When Tl2O (thallium oxide) (space group R-3m, rhombohedral) (temperature: 300) is calculated with Boltzmann equation in r2SCAN+rVV10, the mean phonon Γ/ω at 300 K (r2SCAN BTE) is 14.29 %.
We ran Boltzmann equation in r2SCAN on RbBaSb (space group F-43m) and found that its mean phonon Γ/ω at 300 K (r2SCAN BTE) is 36.40 %.
When AgAuInAlTe4 (space group I-4) (temperature: 300) is calculated with Boltzmann equation in r2SCAN+rVV10, the mean phonon Γ/ω at 300 K (r2SCAN BTE) is 10.31 %.
When Gd2O2Te (space group I4/mmm, tetragonal) (temperature: 300) is calculated with Boltzmann equation in r2SCAN, the mean phonon Γ/ω at 300 K (r2SCAN BTE) is 2.13 % and the relative coherence contribution to the lattice thermal conductivity at 300 K (BTE, r2SCAN) is 2.92 %.
When K2PdTe (space group Cmcm) (temperature: 300) is calculated with Boltzmann equation in r2SCAN, the mean phonon Γ/ω at 300 K (r2SCAN BTE) is 11.30 %.
When Cs3CuGeTe4 (space group P212121, orthorhombic) (temperature: 300) is calculated with Boltzmann equation in r2SCAN, the mean phonon Γ/ω at 300 K (r2SCAN BTE) is 9.11 %.
When MnCN2 (space group R-3m, rhombohedral) (temperature: 300) is calculated with Boltzmann equation in r2SCAN, the mean phonon Γ/ω at 300 K (r2SCAN BTE) is 2.40 % and the relative coherence contribution to the lattice thermal conductivity at 300 K (BTE, r2SCAN) is 4.00 %.
When CsB2AsO6 (space group Pna21, orthorhombic) (temperature: 300) is calculated with Boltzmann equation in r2SCAN, the mean phonon Γ/ω at 300 K (r2SCAN BTE) is 10.19 %.
We ran Boltzmann equation in r2SCAN on Cs2SiO2F2 (space group Pnma, orthorhombic) (temperature: 300) and found that its mean phonon Γ/ω at 300 K (r2SCAN BTE) is 40.50 %.
When AuIn5S8 (gold indium sulfide) (space group F-43m, cubic) (temperature: 300) is calculated with Boltzmann equation in r2SCAN, the mean phonon Γ/ω at 300 K (r2SCAN BTE) is 11.98 %.
When KIn3Se4 (potassium indium selenide) (space group I422, tetragonal) (temperature: 300) is calculated with Boltzmann equation in r2SCAN+rVV10, the mean phonon Γ/ω at 300 K (r2SCAN BTE) is 25.50 %.
When Rb6Sn2O7 (rubidium tin oxide) (space group P21, monoclinic) (temperature: 300) is calculated with Boltzmann equation in r2SCAN, the mean phonon Γ/ω at 300 K (r2SCAN BTE) is 12.90 %.